First-principles data

* GaN, Fe_Ga–O_N center, charge 0, spin 2, about Cs symmetry, nucleus: Ga with 4 N at 1.90 to 1.96 Å, 3.28 Å from the atom with the most spin: PBEsol on HSE06 geometries C_Q(⁶⁹Ga) -14.0 MHz, integrated spin magnetization in the atom's Voronoi volume 0.002 electrons
* monoclinic Ga₂O₃, S_O defect, charge +1, spin 1/2, on the O site with 3 Ga at a mean 1.91 Å, about C1 symmetry, nucleus: Ga with 4 O at 1.82 to 1.87 Å, 2.98 Å from the atom with the most spin: DD-PBE0 on HSE06 geometries (remark: this charge is never the stable one) C_Q(⁶⁹Ga) 15.6 MHz, integrated spin magnetization in the atom's Voronoi volume -0.004 electrons